Calculated properties

With B2GP-PLYP-D3(BJ)//ωB97X-D3(BJ), we obtain for ZrF4(AsH3)(g) dissociating to ZrF4(g) and AsH3(g) (remark: not checked against measurements) a bond dissociation energy at 0 K of 0.40 eV.